{"formula": "rhombohedral zinc silicon nitride", "sg": "R-3m", "xc": "PBEsol", "remark": "doubtful", "lattice thermal conductivity along the c axis at 300 K [W/(m K)]": 5.343}